Simulation summary

[r²SCAN+U] GaCrO3 (R-3): shear modulus μ = 108 GPa, Young's modulus = 280 GPa